Calculated properties

At the r2SCAN+SOC level, Zr6RuS in P-1 shows a calculated band gap of 0.00 eV.